Simulation summary

When NiF2 (P42/mnm) is measured, the longitudinal speed of sound is 6.147 km/s (rutile, 300 K, isotropic Hill average from single-crystal elastic constants, ultrasonic pulse), the transverse speed of sound is 3.088 km/s (rutile, 300 K, isotropic Hill average from single-crystal elastic constants, ultrasonic pulse) and the Debye temperature is 461.9 K (rutile, 300 K, from elastic constants, from Hill average sound velocities at room temperature, ultrasonic pulse). Within AM05, rutile nickel difluoride (space group #136) is found to have a longitudinal speed of sound of 5.99 km/s, a transverse speed of sound of 2.96 km/s and a Debye temperature of 434 K.
Within PBE0, CsAg5Te3 (space group P42/mnm) (on the r2SCAN+rVV10 structure) is found to have a calculated least direct gap of 1.15 eV.